First-principles data

trigonal InGa5As6 (P3m1, no. 156), with the lattice vectors of InGa5P6 / HSE06 / computed direct band gap: 1.250 eV